Simulation summary

We ran r2SCAN on interstitial B (B_i) diffusion in Ti2N [P42/mnm, No. 136] (at the highest saddle for 3D diffusion, B coordinated by 6 Ti, host N displaced off lattice sites) and found that its energy quantum of the softest of the three localised boron vibrations with the host held fixed is 54 meV, its energy quantum of the second-highest of the three localised boron vibrations with the host held fixed is 68 meV and its highest B vibrational frequency ħω in the rigid-lattice approximation is 97 meV.
We ran r2SCAN on the bound B–vacancy pair, with the vacancy on the Nb site, in NbC [Fm-3m, No. 225] (B coordinated by 3 C) and found that its energy quantum of the softest of the three localised boron vibrations with the host held fixed is 64 meV, its energy quantum of the second-highest of the three localised boron vibrations with the host held fixed is 81 meV and its highest B vibrational frequency ħω in the rigid-lattice approximation is 81 meV.